Calculated properties

| compound | space group | theory | minimum Co–Si interatomic distance [Å] | Si–Si nearest-neighbor distance [Å] | minimum Er–Si interatomic distance [Å] |
|---|---|---|---|---|---|
| Er$_5$Co$_4$Si$_{14}$ | P2$_1$/c, #14 | r2SCAN | 2.26 | 2.39 | 2.87 |